First-principles data

Crystal  Space group  Theory  net magnetization [μB per atom]
Bi3Sb  Im-3m  r²SCAN+rVV10  0.00